* Ni3Si (trinickel silicide) (Pm-3m, cubic): GGA-PBEsol cell volume per atom 10.4 A^3/atom
* Co2Pt2SiGe (Pm): PET-OMat-S (machine-learned potential) G_Hill 48.33 GPa, VRH Young's modulus 133.3 GPa, Poisson's ratio (Hill) 0.380, longitudinal sound speed in the polycrystalline material 4.425 km s⁻¹, transverse acoustic velocity v_T in polycrystalline form 1.950 km s⁻¹, Θ_D (elastic) 276.9 K
* LaFeO3 (lanthanum ferrite) (R-3c, rhombohedral), no spin: GGA-PBE DOS near E_F (about ±0.2 eV) 1.189 states/eV per atom
* Ti2CO2 (I4/mmm, tetragonal): r2SCAN+rVV10 lowest ω_opt(Γ) (< 0 if imaginary) -220.1 cm⁻¹
* Co3NiSi8 (Pmmm, orthorhombic), +1% biaxial strain in the (001) plane: GGA-PBEsol theoretical band gap 0.00 eV
* Ag3AsS3 (C2/c), -2% uniaxial strain along [001]: LDA average electron effective mass 0.45 m_e
* MnFePt6 (P4/mmm, tetragonal), +3% biaxial strain in the (001) plane: GGA-PBE cell volume per atom 15.4 A^3/atom
* GeSSe (P3m1, trigonal): MS2 theoretical band gap 0.22 eV
* Gd2LaNi4P4 (Immm, orthorhombic): PBE+U length of lattice vector a 3.939 angstrom, lattice parameter b 3.995 angstrom, c lattice constant 23.01 angstrom
* rhombohedral bismuth ferrite, +3% uniaxial strain along [0001]: GGA-PBEsol (remark: not the ground state) theoretical band gap 0.00 eV
* Ga2AlP3 (I-4m2, tetragonal), -0.8% biaxial strain in the (001) plane: HSE06@PBE theoretical minimum direct band gap 2.589 eV
* Fe2Co3Ni3 (Pmmm, orthorhombic): PET-OMat-S (machine-learned potential) (remark: without LO-TO splitting) maximum zone-center phonon frequency (no LO-TO splitting) 276 cm⁻¹